Calculated properties

The (111) surface of L12 Pt3Ni in Pm-3m (4.5 Å film) was studied in PBE (remark: not the ground state), where its E_vac − E_F equals 5.45 eV. A slab model of the (0001) surface of TaGe2 (thickness of about 9 Å, with substitution of the outermost Ge by Si) was studied in LDA, where its E_vac − E_F equals 4.65 eV. an ordered PbS0.6Te0.4(11-20) slab in R-3m (6.5 Å thick) was studied in PBEsol, where its E_vac − E_F equals 4.33 eV. an IrNiSi2(100) slab in Pmn21 (7.0 Å thick) was studied in PBE, where its E_vac − E_F equals 4.85 eV. Within PBEsol, a PtNiGeSi(010) slab in P21/m (3.5 Å thick) (remark: doubtful) is found to have an E_vac − E_F of 4.60 eV. Within r²SCAN, the (110) surface of CsCl-type LiAg in Pm-3m (8.9 Å film) is found to have an E_vac − E_F of 3.36 eV. A slab model of the (10-11) surface of Mg (thickness of about 11 Å, with substitution of the outermost Mg by Zn) was studied in PBE, where its E_vac − E_F equals 3.75 eV. Within r²SCAN, a TiWSi4(010) slab in Amm2 (8.4 Å thick) is found to have an E_vac − E_F of 4.67 eV. Within r²SCAN, the (100) surface of HfZrTi4N6 in C2/m (13.8 Å film) is found to have an E_vac − E_F of 3.20 eV. Within LDA, an atomically thin sheet of HfPtSe3Te in Pm (1 monolayer) (remark: doubtful) is found to have an E_vac − E_F of 5.00 eV. As measured, CrB (Cmcm) has a work function of 3.03 eV (298 K). an orthorhombic CrB(001) slab (7.2 Å thick) was studied in LDA (remark: doubtful), where its E_vac − E_F equals 4.95 eV. Experiment gives the (001) surface of Fe (Im-3m) a work function of 4.4 eV ((001) face, approximate value). Within r²SCAN, an alpha-Fe(001) slab (12.7 Å thick) is found to have an E_vac − E_F of 3.74 eV. a SnSb(100) slab in I-4m2 (14.9 Å thick) was studied in PBEsol, where its E_vac − E_F equals 4.26 eV. Measurements on TaC (Fm-3m) find a work function of 3.93 eV (298 K). a B1 TaC(110) slab (15.7 Å thick) was studied in LDA, where its E_vac − E_F equals 4.11 eV. a Ga2Cu(110) slab in Fm-3m (6.1 Å thick) was studied in PBEsol, where its E_vac − E_F equals 4.49 eV. Within PBE+D3, a Cu3Sn(0001) slab in P63/mmc (6.5 Å thick) is found to have an E_vac − E_F of 4.55 eV.